Calculated properties

DFT (PBEsol) predicts that Hf3Nb [Pmm2] (on the lattice of Hf3Zr) has a density of states within about 0.2 eV of the Fermi energy of 1.315 states/eV per atom and a mean carrier speed at the Fermi energy of 2.672 10⁵ m/s.
PBE+U gives KNdV$_{3}$O$_{8}$ [R$\bar{3}$] a volume per atom of 14.3 Å³/atom.